{"compound": "NbVB8", "space_group": "C2/m", "method": "r2SCAN meta-GGA", "average distance between V and its 12 nearest neighbours [Å]": 2.257, "average distance between Nb and its 12 nearest neighbours [Å]": 2.300}
{"compound": "Ta2MnVPt4", "space_group": "Cmmm", "method": "r2SCAN meta-GGA", "average distance between V and its 12 nearest neighbours [Å]": 2.778}